First-principles data

* wurtzite-structure GaN containing 4.17 at.% zinc and 4.17 at.% germanium relative to total cations, no applied stress, one quasirandom Ga44Zn2Ge2N48 supercell, single-domain homogeneous reversal by way of the h-BN-type structure: DFT-PBEsol (remark: not checked against measurements) switching barrier Eb 457.1 meV per formula unit, energy difference between the reversed and initial states at fixed dopant positions 0.5 meV per formula unit, Psp (half the switching charge along c) 133.9 μC cm⁻²
* Ca-doped wurtzite ZnO with Ca on 8.33% of cation sites, film orientation (0001), -2% biaxial strain, single quasi-random Zn44Ca4O48 supercell, lowest unconstrained path located for switching 48 formula units: DFT-PBEsol (remark: not checked against measurements) switching barrier Eb 55.9 meV per formula unit
* oxygen-doped wurtzite AlN (6.25% of the anion sites) with 2.08% compensating cation vacancies, (0001) film at +3% biaxial strain, Al47N45O3 cell, lowest unconstrained path found for polarization reversal in 48 formula units: DFT (LDA) (remark: not checked against measurements) switching barrier Eb 70.3 meV per formula unit
* polar orthorhombic Hf0.5Zr0.5O2 (space group Pca2₁), (011) film, -1% biaxial strain, Hf16Zr16O64 SQS cell, homogeneous polarization switching via the tetragonal phase: r2SCAN+rVV10 (remark: not checked against measurements) switching barrier Eb 61.1 meV per formula unit, Psp (half the switching charge along c) 56.0 μC cm⁻², Ps (⊥ film plane) 39.9 μC cm⁻²
* wurtzite-structure ZnO containing 8.33 at.% sodium and 8.33 at.% scandium relative to total cations, zero stress, single Zn40Na4Sc4O48 SQS, lowest-energy unconstrained switching path found, 48 f.u. reversed: HSE06 on r2SCAN+rVV10 geometries (remark: not checked against measurements; its saddle is one of uniform reversal) switching barrier Eb 69.7 meV per formula unit
* wurtzite AlN with Sr on 25% of the cation sites and Hf on 25% of the cation sites, stress-free, one quasi-random Al24Sr12Hf12N48 cell, uniform polarization reversal through the layered hexagonal structure: HSE06 on r2SCAN+rVV10 geometries (remark: not checked against measurements) switching barrier Eb 178.6 meV per formula unit
* polar orthorhombic ZrO2 (space group Pca2₁), (011) film biaxially strained by +1%, P reversal in 32 f.u., lowest path found, path unconstrained: r2SCAN+rVV10 (remark: not checked against measurements; the saddle is unconfirmed) switching barrier Eb 13.4 meV per formula unit
* wurtzite GaN with Lu on 33.3% of the cation sites, (0001) film at -3% biaxial strain, one quasi-random Ga32Lu16N48 cell, uniform polarization reversal through the layered hexagonal structure: DFT (LDA) (remark: not checked against measurements) switching barrier Eb 484.0 meV per formula unit, energy difference between the reversed and initial states at fixed dopant positions 2.6 meV per formula unit, Psp (half the switching charge along c) 129.0 μC cm⁻²
* polar orthorhombic (Pca21) HfO2 with Ti on 12.5% of the cation sites, (111) film at -2% biaxial strain, one quasi-random Hf28Ti4O64 cell, uniform polarization reversal through the tetragonal structure: DFT-PBEsol (remark: not checked against measurements; the tetragonal structure is distorted) switching barrier Eb 50.7 meV per formula unit, energy difference between the reversed and initial states at fixed dopant positions -2.5 meV per formula unit, Psp (half the switching charge along c) 60.0 μC cm⁻²
* Sn-doped polar orthorhombic ZrO2 (Pca2₁) with Sn on 6.25% of cation sites, (001) film, 0% biaxial strain, Zr30Sn2O64 SQS cell, homogeneous polarization switching via Pbcm with O crossing the cation planes: r2SCAN+rVV10 (remark: not checked against measurements) switching barrier Eb 131.9 meV per formula unit, energy difference between the reversed and initial states at fixed dopant positions 0.2 meV per formula unit, Psp (half the switching charge along c) 68.6 μC cm⁻²
* indium-doped ZrO2 in the polar Pca2_1 phase, In on 6.25% of cation sites with compensating V_O on 1.56% of O sites, film orientation (001), -2% biaxial strain, single quasi-random Zr30In2O63 supercell, lowest unconstrained path located for switching 32 formula units: DFT (LDA) (remark: not checked against measurements) switching barrier Eb 19.8 meV per formula unit
* polar orthorhombic (Pca21) HfO2 with Gd on 6.25% of the cation sites and compensating vacancies on 1.56% of the O sites, (001) film at +1% biaxial strain, one quasi-random Hf30Gd2O63 cell, uniform polarization reversal with the polar and spacer layers swapping roles: DFT-r2SCAN (remark: not checked against measurements) switching barrier Eb 26.4 meV per formula unit, energy difference between the reversed and initial states at fixed dopant positions 14.5 meV per formula unit, Psp (half the switching charge along c) 42.9 μC cm⁻²
* wurtzite-structure ZnO containing 16.7 at.% sodium and 16.7 at.% yttrium relative to total cations, zero stress, single Zn32Na8Y8O48 SQS, lowest-energy unconstrained switching path found, 48 f.u. reversed: r2SCAN+rVV10 (remark: not checked against measurements) switching barrier Eb 21.3 meV per formula unit
* gallium-doped Hf0.25Zr0.75O2 in the polar Pca2_1 phase, Ga on 6.25% of cation sites with compensating V_O on 1.56% of O sites, zero stress, single Zr23Hf7Ga2O63 SQS, lowest-energy unconstrained switching path found, 32 f.u. reversed: DFT (LDA) (remark: not checked against measurements) switching barrier Eb 29.1 meV per formula unit
* Ce-doped polar orthorhombic ZrO2 (Pca2₁) with Ce on 6.25% of cation sites, uniform switching with polar-spacer interchange, (111) film, ε_biax = +1%, one quasirandom Zr30Ce2O64 cell: DFT (LDA) (remark: not checked against measurements) switching barrier Eb 24.2 meV per formula unit, energy difference between the reversed and initial states at fixed dopant positions 0.0 meV per formula unit, Psp (half the switching charge along c) 50.9 μC cm⁻²
* Ce-doped polar orthorhombic Hf0.5Zr0.5O2 (Pca2₁) with Ce on 12.5% of cation sites, (001) film, -2% biaxial strain, Hf14Zr14Ce4O64 SQS cell, homogeneous polarization switching via the tetragonal phase: r2SCAN+rVV10 (remark: not checked against measurements) switching barrier Eb 40.6 meV per formula unit, energy difference between the reversed and initial states at fixed dopant positions 4.9 meV per formula unit, Psp (half the switching charge along c) 53.6 μC cm⁻²
* scandium-doped HfO2 in the polar Pca2_1 phase, Sc on 6.25% of cation sites with compensating V_O on 1.56% of O sites, (111) film, -1% biaxial strain, Hf30Sc2O63 SQS cell, homogeneous polarization switching via Pbcm with O crossing the cation planes: DFT (LDA) (remark: not checked against measurements) switching barrier Eb 156.0 meV per formula unit, energy difference between the reversed and initial states at fixed dopant positions 4.8 meV per formula unit, Psp (half the switching charge along c) 66.3 μC cm⁻²
* lutetium-doped Hf0.5Zr0.5O2 in the polar Pca2_1 phase, Lu on 6.25% of cation sites with compensating V_O on 1.56% of O sites, film orientation (111), 0% biaxial strain, single quasi-random Hf15Zr15Lu2O63 supercell, lowest unconstrained path located for switching 32 formula units: DFT-r2SCAN (remark: not checked against measurements; its saddle is one of uniform reversal) switching barrier Eb 43.1 meV per formula unit
* polar orthorhombic (Pca21) Hf0.5Zr0.5O2 with Sn on 6.25% of the cation sites, (001) film at -2% biaxial strain, one quasi-random Hf15Zr15Sn2O64 cell, uniform polarization reversal through the tetragonal structure: DFT (LDA) (remark: not checked against measurements) switching barrier Eb 56.8 meV per formula unit, energy difference between the reversed and initial states at fixed dopant positions 1.0 meV per formula unit, Psp (half the switching charge along c) 61.1 μC cm⁻²
* polar Pca2₁ Hf0.5Zr0.5O2 with anion-site N at 3.12% and charge-compensating O vacancies at 1.56% of the O sites, (001) film, 0% biaxial strain, Hf16Zr16O61N2 SQS cell, homogeneous polarization switching via Pbcm with O crossing the cation planes: DFT (LDA) (remark: not checked against measurements) switching barrier Eb 166.3 meV per formula unit, energy difference between the reversed and initial states at fixed dopant positions 17.0 meV per formula unit, Psp (half the switching charge along c) 67.1 μC cm⁻²
* wurtzite-structure AlN containing 8.33 at.% magnesium and 8.33 at.% silicon relative to total cations, film orientation (0001), +3% biaxial strain, single quasi-random Al40Mg4Si4N48 supercell, lowest unconstrained path located for switching 48 formula units: DFT-PBEsol (remark: not checked against measurements) switching barrier Eb 69.3 meV per formula unit
* wurtzite-structure Al0.67Sc0.33N containing 2.08 at.% calcium and 2.08 at.% silicon relative to total cations, zero stress, single Al30Sc16SiCaN48 SQS, lowest-energy unconstrained switching path found, 48 f.u. reversed: DFT (LDA) (remark: not checked against measurements) switching barrier Eb 58.8 meV per formula unit
* polar orthorhombic (Pca21) HfO2 with Sr on 3.12% of the cation sites, compensating vacancies on 1.56% of the O sites and uncompensated vacancies on 1.56% of the O sites, stress-free, one quasi-random Hf31SrO62 cell, uniform polarization reversal with oxygen crossing the cation planes, through Pbcm: HSE06 on r2SCAN+rVV10 geometries (remark: not checked against measurements) switching barrier Eb 189.3 meV per formula unit
* wurtzite GaN with Gd on 33.3% of the cation sites, (0001) film at -3% biaxial strain, one quasi-random Ga32Gd16N48 cell, uniform polarization reversal through the layered hexagonal structure: DFT-PBEsol (remark: not checked against measurements) switching barrier Eb 406.6 meV per formula unit, energy difference between the reversed and initial states at fixed dopant positions 4.6 meV per formula unit